DFT results

r2SCAN run on Ni-Pd-Cu compound Ni4Pd5Cu [P4/mmm, #123] finished: nearest-neighbour Ni–Pd distance = 2.59 angstrom, nearest-neighbour Pd–Cu distance = 2.63 angstrom
r2SCAN run on KNbF6 (potassium niobium fluoride) [P42/mcm, #132] finished: nearest-neighbour Nb–F distance = 1.90 angstrom, nearest-neighbour K–F distance = 2.60 angstrom
r2SCAN run on L21 Fe2NbGa finished: nearest-neighbour Fe–Ga distance = 2.60 angstrom, nearest-neighbour Fe–Nb distance = 2.60 angstrom
r2SCAN+rVV10 run on Tl2Cu2USe4 (thallium copper uranium selenide) [C2/m, #12] finished: nearest-neighbour Cu–Se distance = 2.44 angstrom, nearest-neighbour U–Se distance = 2.82 angstrom, nearest-neighbour Tl–Se distance = 3.26 angstrom